Calculated properties

| crystal | symmetry | method | ħω_p [eV] | √⟨v_F²⟩ [×10⁵ m/s] | resistivity–mean free path product (ρλ) [×10⁻¹⁶ Ω m²] | lowest free-carrier plasma energy [eV] | plasma frequency along the direction where it is highest [eV] | resistivity scaling figure of merit ρλ for the best axis [×10⁻¹⁶ Ω m²] |
|---|---|---|---|---|---|---|---|---|
| SrCu₂Al₅ | No. 71 | DFT (r2SCAN) | 5.01 | 8.21 | 17.2 | 4.32 | 5.94 | 12.8 |
| TbCo₁₂B₆ | No. 166 | DFT (r2SCAN) | 2.76 | 2.21 | 17.0 | 2.45 | 2.90 | 16.8 |